| crystal | symmetry | system | method | result |
|---|---|---|---|---|
| Cu3S2Se | P3m1 | - | DFT-r2SCAN | mean atomic volume 18.1 Å^3/atom |
| InAl2P2As | P3m1 | +1.12% shear strain between [1-100] and [11-20] | DFT-PBE | avg. NN distance rNN 2.448 Å; shortest In–neighbor distance in the first coordination shell 2.574 Å; longest In bond length in the first coordination shell 2.577 Å |
| LiSr2Mn3O6 | Fmmm | - | PBE+U | heat of formation -2.22 eV atom⁻¹ |
| TaWGe₄ | #65 | - | PET-OMAD-S (machine-learned potential) | G_Hill 119.3 GPa; modulus of elasticity (Hill average) 289.2 GPa |